At the DFT-r2SCAN level, orthorhombic ErNiGe (Pnma, #62) shows an elastic constant (C44) of 82.5 GPa, an elastic constant (C55) of 70.3 GPa and an elastic constant (C66) of 61.9 GPa. At the r2SCAN+U level, rhombohedral Ba2Be2UO6 (R-3m, #166) shows an electrons per atom (filled shells, Ba 5p) of 5.9, a band centre from the valence band top (filled shells, Ba 5p) of -13.56 eV, an electrons per atom (filled shells, U 6d) of 1.5, a band centre from the valence band top (filled shells, U 6d) of -5.22 eV, an electrons per atom (filled shells, U 5f) of 2.8 and a band centre from the valence band top (filled shells, U 5f) of -1.34 eV. At the DFT-r2SCAN level, orthorhombic Ti6WAl5 (Cmmm, #65) shows a plasma frequency of 2.79 eV, a rms Fermi velocity of 2.33 ×10⁵ m/s, a resistivity times mean free path of 15.7 ×10⁻¹⁶ Ω m², a lowest plasma frequency of 2.47 eV, a highest plasma frequency of 3.04 eV and a resistivity times mean free path along best axis of 13.1 ×10⁻¹⁶ Ω m². At the r2SCAN+rVV10 level, cubic Ba3SrSb3 (P2_13, #198) shows a field gradient Vzz (Sr) of -2.07 ×10²¹ V/m², a field gradient's asymmetry (Sr) of 0.00, a quadrupole coupling size (Sr) of 15.2 MHz, a highest NQR line (Sr) of 2.54 MHz, a field gradient Vzz (Sb) of 4.22 ×10²¹ V/m² and a field gradient's asymmetry (Sb) of 0.29. According to DFT-r2SCAN, Ti3Ta3Sn2 (R32) has a net magnetic moment of 0.2 μB/atom. At the DFT-r2SCAN level, orthorhombic Ca5Au6 (Immm, #71) shows an interband ε2 (0.5 eV) of 53, an interband ε2 (0.75 eV) of 26, an interband ε2 (1 eV) of 13, an interband ε2 (1.25 eV) of 8.3, an interband ε2 (1.5 eV) of 6.9 and an interband ε2 (2 eV) of 9.0. According to r2SCAN+rVV10, triclinic C12H18Cl4N2OZn (P-1, #2) has an electrons per atom (filled shells, C 2p) of 2.9, a band centre from the valence band top (filled shells, C 2p) of -4.00 eV, an electrons per atom (filled shells, O 2p) of 5.0, a band centre from the valence band top (filled shells, O 2p) of -4.15 eV, an electrons per atom (filled shells, Cl 3p) of 5.7 and a band centre from the valence band top (filled shells, Cl 3p) of -1.40 eV. At the DFT-r2SCAN level, orthorhombic CsMg2Zn2P3 (Pmmm, #47) shows an elastic constant (C11) of 121 GPa, an elastic constant (C12) of 14.1 GPa, an elastic constant (C13) of 14.8 GPa, an elastic constant (C22) of 86.9 GPa, an elastic constant (C23) of 16.4 GPa and an elastic constant (C33) of 54.3 GPa.